r²SCAN+rVV10 gives a slab model of the orthorhombic Pca21 HfO2 (011) surface (free-standing, 8 cation layers) (polar c axis, bare surfaces, positive and negative faces defined by the polarization before relaxation) (remark: not checked against measurements; the film left that phase as it relaxed, and what it became depends on the search) an average M–O_3c bond length on the negative polar face of 2.14 angstrom and an average Bader charge of O bonded to 3 cations at the negative polar face of -1.31 e. r²SCAN+rVV10 predicts that a cubic ZrO2 (111) slab model (space group P-43m, 5 cation layers, no substrate) (H2O coverage of 4 per 45 Å² on each side) (remark: not checked against measurements; the film left that phase as it relaxed, and what it became depends on the search; some molecules are loosely bound and turn easily; sensitive to the arrangement of H) has a ⟨M–O⟩ bond length of 3-coordinated O at the higher-vacuum-level termination of 2.11 angstrom, a ⟨q_Bader⟩ of O bound to 3 cations at the higher-E_vac surface of -1.33 e, a ⟨M–O⟩ bond length of 4-coordinated O at the higher-vacuum-level termination of 2.21 angstrom, a ⟨q_Bader⟩ of O bound to 4 cations at the higher-E_vac surface of -1.35 e, an average bond length of 1-fold cation-coordinated OH at the termination with the higher vacuum level of 2.07 angstrom and an atoms-in-molecules (AIM) charge averaged over OH species bonded to 1 cation on the face with the higher-lying vacuum level of -0.67 e. r²SCAN+rVV10 predicts that a slab model of the monoclinic Hf0.5Zr0.5O2 (-111) surface (P21/c, free-standing, 5 cation layers) (layered Hf/Zr ordering, 4 adsorbed H2O per face, 44 Å² surface cell) (remark: not checked against measurements; some molecules are loosely bound and turn easily; sensitive to the arrangement of H) has an average bond length of 3-fold coordinated O at the surface with the lower vacuum level of 2.13 angstrom, a mean Bader partial charge of O with cation coordination number 3 at the lower-vacuum-level termination of -1.32 e, an average bond length of 4-fold coordinated O at the surface with the lower vacuum level of 2.18 angstrom, a mean Bader partial charge of O with cation coordination number 4 at the lower-vacuum-level termination of -1.35 e, an average bond length of OH bonded to 1 cation on the surface with the lower vacuum level of 2.14 angstrom and a mean Bader charge on OH coordinated to 1 cation on the lower-vacuum-level side of -0.69 e.